formula & symmetry & system & functional & remark & surface energy γ [J m⁻²] \\
\hline
AlInPAs(100) surface & Pmn2$_{1}$, orthorhombic & slab thickness = 8.2 Å & r2SCAN meta-GGA & - & 0.77 \\
intermetallic Pd$_{2}$Au$_{2}$Al(101) surface & I4/mmm, tetragonal & slab thickness = 8.6 Å & HSE06 hybrid DFT & doubtful: it includes the strain energy of another functional's geometry & 1.41 \\
Mo4Rh5Zn & P4/mmm & (110) surface, 5.8 Å film & DFT (PBEsol) & - & 3.04 \\
cesium potassium zinc arsenide CsKZn$_{2}$As$_{2}$ & P-3m1, trigonal & (11-20) face, slab thickness = 6.3 Å & PET-MAD-S 1.6 (machine-learned potential) & - & 0.45 \\
Mn6Co5Ge & Cmmm & (010) surface, 18.1 Å film & r2SCAN meta-GGA & - & 2.48 \\
intermetallic PdAu$_{2}$Sn$_{4}$(010) surface & C2/m, monoclinic & slab thickness = 6.3 Å & r2SCAN meta-GGA & - & 0.80 \\
Ga2S3 & Cm & (010) surface, 5.5 Å film & WC & doubtful: it includes the strain energy of another functional's geometry & 0.57 \\
platinum nickel silver oxide PtNi$_{2}$Ag$_{3}$O$_{6}$ & C2/m, monoclinic & (010) face, slab thickness = 13.5 Å & HSE06 hybrid DFT & doubtful: it includes the strain energy of another functional's geometry & 0.69 \\
ordered CdS$_{0.6}$Se$_{0.4}$(100) surface & Immm, orthorhombic & slab thickness = 5.8 Å & DFT (PBEsol) & - & 0.77 \\
intermetallic Pd$_{3}$Ni$_{7}$(110) surface & C2/m, monoclinic & slab thickness = 10.4 Å & r2SCAN meta-GGA & - & 2.19 \\
cobalt nickel silicide Co$_{3}$Ni$_{2}$Si$_{5}$ & P4/mmm, tetragonal & (110) face, slab thickness = 5.9 Å & DFT-LDA & doubtful: it includes the strain energy of another functional's geometry & 1.11 \\
intermetallic SrHfPt(100) surface & P4/nmm, tetragonal & slab thickness = 9.3 Å & SevenNet-0 (machine-learned potential) & - & 0.70 \\
CdMgSTe(11-20) surface & R3m, rhombohedral & slab thickness = 6.5 Å & PET-MAD-S 1.6+D3(BJ) (machine-learned potential) & - & 0.49 \\
intermetallic Zr$_{5}$Mo(110) surface & P4/mmm, tetragonal & slab thickness = 4.7 Å & r2SCAN+SOC & - & 1.51 \\
LaAu2ZnGa2 & P-3m1 & (11-20) surface, 4.4 Å film & r2SCAN meta-GGA & - & 0.96 \\
intermetallic Y$_{3}$Pt$_{2}$Ni(110) surface & P4/mmm, tetragonal & slab thickness = 12.1 Å & HSE06 hybrid DFT & doubtful: it includes the strain energy of another functional's geometry & 1.05 \\
magnesium manganese gallium nitride Mg$_{2}$MnGaN$_{4}$ & Pmn2$_{1}$, orthorhombic & (110) face, slab thickness = 8.5 Å & PET-OMat-S (machine-learned potential) & - & 1.17 \\
Mg7Pd2Ag & P3m1 & (11-20) surface, 6.9 Å film & r2SCAN meta-GGA & doubtful: the cell's symmetry or starting geometry may have kept it from a lower structure & 0.85 \\
intermetallic Y$_{2}$PtAg(110) surface & P4/mmm, tetragonal & slab thickness = 7.4 Å & PET-OMAD-S (machine-learned potential) & - & 0.99 \\
magnesium cadmium mercury sulfide MgCdHg$_{3}$S$_{5}$ & R3m, rhombohedral & (11-20) face, slab thickness = 8.3 Å & PET-OMAD-S (machine-learned potential) & - & 0.32 \\
K$_{2}$N$_{2}$Cl(010) surface & C2/m, monoclinic & slab thickness = 8.4 Å & HSE06 hybrid DFT & doubtful: it includes the strain energy of another functional's geometry & 0.22 \\
Ba4AsP & P4/mmm & (101) surface, 17.6 Å film & MACE-MPA-0 (machine-learned potential) & - & 0.21 \\
YHOSe(110) surface & P2$_{1}$/m, monoclinic & slab thickness = 12.5 Å & HISS & doubtful: it includes the strain energy of another functional's geometry & 0.96 \\
MoNi2Si3 & R3m & (11-20) surface, 7.5 Å film & r2SCAN meta-GGA & - & 1.92 \\